Formula  System  Functional  Remark  Result
amorphous InGaZnO4 (cooled at 270 K/ps)  O atom (bonded to 1 In, 1 Ga and 2 Zn; 3.10 Å from the defect) at interstitial H (charge +1; as a hydroxyl; nearest metals Ga at 2.3 Å, Ga at 2.5 Å, In at 3.2 Å, Ga at 3.4 Å and In at 3.5 Å)  DFT (r2SCAN)  such values missed their lab check; a learned potential made the glass; includes a lasting rearrangement of the glass; the sign means little, as η is near 1  electric quadrupole coupling constant C_Q of the O-17 nucleus -2.74 MHz; quadrupole asymmetry parameter η 0.90
interstitial hydrogen in amorphous indium gallium zinc oxide (In:Ga:Zn = 1:1:4)  24 electron-trapping sites sampled, Fermi level at the CBM  HISS  a learned potential made the glass  percentage of sites whose stable charge state is +1 88 %; percentage of sites whose stable charge state is -1 12 %